Simulation summary

Crystal	Symmetry	Theory	dNN(Sn–Sn) [Å]	Nearest-neighbour Au–Sn distance [Å]	Nearest-neighbour Ba–Sn distance [Å]
AuBa3Sn3	C2/m	DFT-r2SCAN	2.84	2.87	3.47